compound  system  functional  remark  thermochemical threshold energy at 0 K [eV]
the gas-phase dissociative electron attachment e⁻ + CFI → CI⁻ + F  -  r²SCAN-D4//ωB97X-D3(BJ)  not checked against measurements  3.09
reaction MnI(CO)(g) + e⁻ → Mn(CO)⁺(g) + I⁻(g) + e⁻  -  CCSD(T)//ωB97X-D3(BJ)  not checked against measurements; spin-contaminated  6.54
NiI⁻ + I dissociation channel of electron attachment to an isolated NiI2 molecule  -  PBE0-D3(BJ)//ωB97X-D3(BJ)  not checked against measurements; a ground state's spin is unsure  1.11
IrHCl2⁺ formation from gas-phase IrH2Cl2 (e⁻ + IrH2Cl2 → IrHCl2⁺ + H + 2e⁻)  -  ωB97M-V//ωB97X-D3(BJ)  not checked against measurements  12.46
gas-phase dissociative electron attachment e⁻ + [Cu(iPr-amd)]2 → Cu(iPr-amd)⁻ (rearranged) + Cu(iPr-amd)  iPr-amd: N,N'-diisopropylacetamidinato  B2GP-PLYP-D3(BJ)//ωB97X-D3(BJ)  not checked against measurements  3.68
dissociative electron attachment to gas-phase ZnH(SiH3) producing ZnH⁻ and SiH3  -  PBE0-D3(BJ)//ωB97X-D3(BJ)  not checked against measurements  2.08
gas-phase dissociative ionization e⁻ + SnH(NMe2)2 → SnH(NMe2)⁺ + NMe2 + 2 e⁻  -  ωB97M-V//ωB97X-D3(BJ)  not checked against measurements  8.69
gas-phase dissociative ionization e⁻ + nPrCOOH → CH3CH2CH2CO2⁺ (as loosely held pieces) + H + 2 e⁻  parent molecule: butyric acid  ωB97M-V//ωB97X-D3(BJ)  -  10.86
gas-phase ion-pair formation e⁻ + AlMe2(nBu) → AlMe2⁻ + nBu⁺ (rearranged) + e⁻  -  ωB97M-V//ωB97X-D3(BJ)  not checked against measurements  9.48
SiH3⁻ + Rh DEA channel of gaseous Rh(SiH3)  -  PBE0-D3(BJ)//ωB97X-D3(BJ)  not checked against measurements; a ground state's spin is unsure; an atom's spin-orbit lowering may be too small  1.47
gas-phase dissociative electron attachment e⁻ + InMe2(GeH3) → InMe(GeH3)⁻ + CH3  -  r²SCAN-D4//ωB97X-D3(BJ)  not checked against measurements  0.68
gas-phase dissociative electron attachment e⁻ + 1,3-C4F6 → CF2CFCFCF + F⁻  parent molecule: hexafluoro-1,3-butadiene  ωB97M-V//ωB97X-D3(BJ)  not checked against measurements  2.22
the gas-phase dissociative ionization e⁻ + InCl3(OMe2) → InCl3⁺ + Me2O + 2 e⁻  -  r²SCAN-D4//ωB97X-D3(BJ)  not checked against measurements  11.80
TiOCl⁺ formation from gas-phase TiOCl2 (e⁻ + TiOCl2 → TiOCl⁺ + Cl + 2e⁻)  -  B2GP-PLYP-D3(BJ)//ωB97X-D3(BJ)  not checked against measurements  12.51
gas-phase ion-pair formation e⁻ + GaCl2(OSiMe3) → GaCl2⁻ + OSiMe3⁺ (rearranged) + e⁻  -  PBE0-D3(BJ)//ωB97X-D3(BJ)  not checked against measurements  7.31
F⁻ production by DEA to gas-phase PtF2 with PtF as the neutral fragment  -  CCSD(T)//ωB97X-D3(BJ)  not checked against measurements  1.25
SrF⁺ formation from gas-phase SrF2 (e⁻ + SrF2 → SrF⁺ + F + 2e⁻)  -  PBE0-D3(BJ)//ωB97X-D3(BJ)  not checked against measurements  11.14
gas-phase dissociative ionization e⁻ + W(NtBu)2(NMe2)2 → W(NtBu)2(NMe2) + NMe2⁺ + 2 e⁻  -  ωB97M-V//ωB97X-D3(BJ)  not checked against measurements; a ground state's spin is unsure; the ion is taken intact, though it has a lower isomer  12.44
gas-phase ion-pair formation e⁻ + Al(vinyl)3 → Al(vinyl)2⁺ + C2H3⁻ + e⁻  -  ωB97M-V//ωB97X-D3(BJ)  not checked against measurements  9.45
the gas-phase dissociative ionization e⁻ + ZnEt(OMe) → Zn(OMe)⁺ + C2H5 + 2 e⁻  -  PBE0-D3(BJ)//ωB97X-D3(BJ)  not checked against measurements  11.24
the gas-phase ion-pair formation e⁻ + Zn(iBu) → Zn⁺ + iBu⁻ + e⁻  -  ωB97M-V//ωB97X-D3(BJ)  not checked against measurements  9.88
gas-phase ion-pair formation e⁻ + InMe2(OMe) → InMe(OMe)⁺ + CH3⁻ + e⁻  -  ωB97M-V//ωB97X-D3(BJ)  not checked against measurements  9.19
gas-phase dissociative electron attachment e⁻ + iPr-fmd → (CH3)2CHNCH + NiPr⁻  parent molecule: the neutral radical of the N,N'-diisopropylformamidinato ligand  CCSD(T)//ωB97X-D3(BJ)  not checked against measurements  3.32
gas-phase dissociative ionization e⁻ + InH(NMe2) → InH + NMe2⁺ + 2 e⁻  -  PBE0-D3(BJ)//ωB97X-D3(BJ)  not checked against measurements; a ground state's spin is unsure; the ion is taken intact, though it has a lower isomer  9.73
ionizing collision of an electron with a free PHCl2 molecule producing PHCl + Cl⁺ + 2e  -  B2GP-PLYP-D3(BJ)//ωB97X-D3(BJ)  not checked against measurements  16.12
the gas-phase dissociative electron attachment e⁻ + SiClBr → SiBr⁻ + Cl  -  r²SCAN-D4//ωB97X-D3(BJ)  not checked against measurements  2.90
the gas-phase dissociative electron attachment e⁻ + FeCpCl(CO)2 → FeCp(CO)2⁻ + Cl  -  r²SCAN-D4//ωB97X-D3(BJ)  not checked against measurements; the double hybrid and the other functionals disagree  1.58
O⁻ production by DEA to gas-phase RhOCl with RhCl as the neutral fragment  -  CCSD(T)//ωB97X-D3(BJ)  not checked against measurements; some of this molecule's thresholds have a large triples correction  2.56
the gas-phase dissociative ionization e⁻ + SnH3(NEt2) → SnH3 + NEt2⁺ (rearranged) + 2 e⁻  -  PBE0-D3(BJ)//ωB97X-D3(BJ)  not checked against measurements  7.54
the gas-phase ion-pair formation e⁻ + GaMe2(NC4H8) → GaMe(NC4H8)⁺ + CH3⁻ + e⁻  ligand: pyrrolidino  ωB97M-V//ωB97X-D3(BJ)  not checked against measurements  9.19
reaction SnH2Br2(g) + e⁻ → SnHBr2⁺(g) + H⁻(g) + e⁻  -  B2GP-PLYP-D3(BJ)//ωB97X-D3(BJ)  not checked against measurements  10.31
the gas-phase ion-pair formation e⁻ + Y(iPr-fmd) → Y⁺ + iPr-fmd⁻ + e⁻  iPr-fmd: N,N'-diisopropylformamidinato  B2GP-PLYP-D3(BJ)//ωB97X-D3(BJ)  not checked against measurements; a ground state's spin is unsure  8.90